Simulation summary

## beta-trisilicon tetranitride, Ga_Si, net spin 1 μB at charge 0 and 0 μB at charge -1
HSE06 results
ΔQ (0/-1): 1.23 amu^½ Å
largest shift in atomic position between the relaxed 0 and -1 charge states: 0.10 Å

## interstitial O in amorphous In-Ga-Zn oxide (In:Ga:Zn = 1:3:2), at a site where it rests at charge 0 as a peroxide ion, with O bonded to Ga at 1.89 Å, In at 2.13 Å, and O bonded to Ga at 1.93 Å, In at 2.55 Å, Fermi level at the conduction band minimum, against ½O2
DD-PBE0 results
remark: a learned potential made the glass; not checked against measurements, and a related check on crystals missed; one site in one model
formation energy at charge 0: 1.09 eV
formation energy at charge -2: -2.32 eV

## [VO(H2O2)(O2)(H2O)3]+ (solvent: water), distorted pentagonal bipyramidal, singlet, ligand bound by 2 O and 1 OH, protonated at O and coordinated O; ligand, in any protonation state: peroxide
ωB97M-V/SMD//B3LYP-D4 with no outer waters results
V IAO atomic charge: 1.41 e
intrinsic atomic orbital (IAO) charge of the H2O2 ligand: 0.19 e
intrinsic atomic orbital (IAO) charge of the O2 ligand: -0.71 e
mean IAO charge of the aqua ligands: 0.18 e
IAO partial charge on the oxo oxygen: -0.43 e
most positive H atomic charge (IAO): 0.454 e

## second transition state in the aqueous cleavage of the Ta-N bond of TaO(OH)2-NHTaO(OH)2 (a cluster model of the oxidised surface of a nitride of Ta) by HF with H3O⁺, 3 further explicit waters, etchant at 1 mol/L, its parts already together, a path on which the metal first binds the new group; at this point: Ta-N breaks
ωB97M-V/SMD//B3LYP-D4 results
Ta-N Wiberg bond order (bond to the leaving group): 0.06
charge of the central Ta in Knizia's intrinsic atomic orbital scheme: 2.09 e
IAO partial charge of the leaving nitrogen atom: -0.91 e

## gas-phase reaction NiCl2(PMe3)2 → NiCl(PMe3)2 + Cl
a collision-limit estimate on PBE0-D3(BJ) results
remark: not checked against measurements; a ground state's spin is unsure
maximum possible log10 k∞ at 200 °C, k∞ in s⁻¹: -17.4
maximum possible log10 k∞ at 300 °C, k∞ in s⁻¹: -11.3
maximum possible log10 k∞ at 400 °C, k∞ in s⁻¹: -7.0

## gas-phase dissociative attachment (e + SiCl2(NCO) → NCO⁻ + SiCl2)
CCSD(T)//ωB97X-D3(BJ) results
remark: not checked against measurements
thermodynamic threshold (T = 0 K): -0.45 eV

## breaking of the Si–O bond in the SiO2 model compound Si(OSiH3)3-OH by the HO2⁻ ion (its O–O bond remaining unbroken) under aqueous conditions, 3 further explicit waters, etchant at 1 mol/L, associative path
ωB97M-V/C-PCM//B3LYP-D4 results
remark: this method missed its lab check
Gibbs free energy of activation ΔG‡ at 25 °C for the greatest climb from the reactants or any previously reached minimum: 72.1 kJ mol⁻¹
common logarithm of the transition-state theory (TST) rate per bond per second in 1 molar etchant at 25 °C: 0.2

## gaseous Ru(OMe)2, name: dimethoxoruthenium
CCSD(T)//ωB97X-D3(BJ) results
remark: not checked against measurements; a large triples correction; a ground state's spin is unsure
adiabatic IP: 7.54 eV

## reaction SiH2(OH)-SiH2OH + H2O (Si-Si cleavage, aqueous, Si cluster model), 3 further explicit waters, in pure water, associative path
LC-ωPBE-D3(BJ)/SMD//B3LYP-D4 results
remark: this method missed its lab check; in ωB97M-V/SMD it lies below a neighboring minimum, so is no barrier from that side
G(TS1) − ΣG(isolated reactants) at 25 °C (Si–O bond formation and 2 H transfers): 85.6 kJ mol⁻¹

## gas-phase abstraction reaction of Cl atoms with Ga(CH3)3 to give Ga(CH2)(CH3)2 and HCl
r²SCAN-D4//ωB97X-D3(BJ) results
remark: the same calculation in ωB97M-V missed its lab check on activation energies; the saddle lies below the separated products
enthalpy of activation at 298 K (doublet pathway, from separated reactants): -63.8 kJ mol⁻¹

## trigonal Te in P3121, interstitial C
r²SCAN+rVV10 with HSE06 band edges results
remark: an unsure finite-size correction; a lower state may be missing; spin-orbit coupling matters here, and is left out; a charge may not be stable; this method missed its lab check
(−/2−) CTL above the VBM: 0.58 eV
(−/2−) CTL below the CBM: 0.03 eV

## neutral Br atom interacting with a neutral Ag atom in vacuum, lowest electronic state found, classical scattering by the repulsive part of the potential, by centre-of-mass energy
scalar-relativistic PBE0 results
remark: not checked against measurements
σ_MT(E = 100 eV): 4.57 Å²
σ_MT(E = 300 eV): 2.98 Å²
σ_MT(E = 1000 eV): 1.68 Å²
σ_MT(E = 3000 eV): 0.875 Å²

## gas-phase DEA reaction CdI2 + e⁻ → CdI + I⁻
ωB97M-V//ωB97X-D3(BJ) results
remark: not checked against measurements
thermodynamic threshold (T = 0 K): -0.05 eV

## an extra Cu atom in amorphous ZrB2, relaxed from the largest voids, mean over sites
RPBE on r²SCAN geometries results
remark: not checked against measurements; a learned potential made the glass
formation energy with μ_Cu = E(bulk Cu): 0.17 eV

## cubic yttrium sesquioxide in #206, O_i–O_i complex, in its lowest form at each charge
r²SCAN results
remark: not checked against measurements
min eig(P_ij), elastic dipole tensor, q = -2, E_F − E_VBM = 0 (positive for expansion): 12.2 eV
intermediate principal value of the force dipole tensor (elastic dipole, positive for dilation of the crystal) in the -2 charge state, E_F at the valence band top: 16.1 eV
elastic dipole tensor, max. principal value (q = -2, E_F at VBM, > 0 for expansion): 21.7 eV

## the gas-phase dissociative ionization e⁻ + MoCl3(NH2) → MoCl3⁺ + NH2 + 2 e⁻
r²SCAN-D4//ωB97X-D3(BJ) results
remark: not checked against measurements
thermodynamic threshold (T = 0 K): 11.89 eV